Computed values

tetragonal Rh3Al (I4/mmm) / SCAN / electronic density of states near the Fermi level (within about 0.2 eV): 0.685 states/eV per atom / average v_F: 2.534 10⁵ m/s
rhombohedral AlB (R-3m), on the lattice of MgB / LDA / electronic density of states near the Fermi level (within about 0.2 eV): 0.217 states/eV per atom / average v_F: 12.40 10⁵ m/s
rhombohedral In2Al2PSb3 (R3m) / optB86b-vdW / electronic density of states near the Fermi level (within about 0.2 eV): 0.050 states/eV per atom
trigonal Ba2Au (P-3m1), +4.5% shear strain between [11-20] and [0001] / r²SCAN+SOC / electronic density of states near the Fermi level (within about 0.2 eV): 0.837 states/eV per atom / average v_F: 3.967 10⁵ m/s / strain energy: 1.152 meV/atom / stress in shear: 0.164 GPa
orthorhombic Rh5Sb3 (Cmmm) / GGA-PBEsol / electronic density of states near the Fermi level (within about 0.2 eV): 0.877 states/eV per atom / Voigt–Reuss–Hill shear modulus: 32.82 GPa / Young's modulus E in the Hill approximation: 92.93 GPa / Poisson's ratio (Hill): 0.416 / polycrystalline P-wave velocity: 4.480 km/s / polycrystalline transverse sound velocity: 1.701 km/s
monoclinic Lu2AuZn (Pm) / r²SCAN / electronic density of states near the Fermi level (within about 0.2 eV): 0.553 states/eV per atom / average v_F: 3.926 10⁵ m/s / polarization-averaged intraband plasma energy: 3.655 eV / direction-averaged ρλ: 18.16 10⁻¹⁶ Ω m²
orthorhombic Y2AlSi2 (Immm) / OFR2 / electronic density of states near the Fermi level (within about 0.2 eV): 0.480 states/eV per atom
orthorhombic W2AuPd3 (Pmm2), +0.8% uniaxial strain along [001] / MS-PBEl / electronic density of states near the Fermi level (within about 0.2 eV): 0.500 states/eV per atom / strain energy: 1.036 meV/atom / σ (uniaxial, tension positive): 2.718 GPa